1. Al3GaP4 (P-43m, No. 215), substitutional N impurity at the P site, ordered alloy, chemical potentials referenced to the elemental phases: HSE06 (remark: not checked against measurements) formation energy ΔEf with the Fermi level at the center of the bandgap 0.47 eV, q minimizing the formation energy E_f(q) at EF = Eg/2 above the VBM 0.00 e, formation energy in the 0 charge state with the Fermi level at the valence band maximum 0.47 eV